First-principles data

| Compound | Functional | Remark | Segregation energy from the same defect in bulk TiN (negative if bound) [eV] |
|---|---|---|---|
| diffusion of the pair of substitutional Cu and a vacancy on Ti sites along the Σ11 (113)[1-10] symmetric tilt grain boundary in rock-salt TiN | RPBE | not checked against measurements | -1.99 |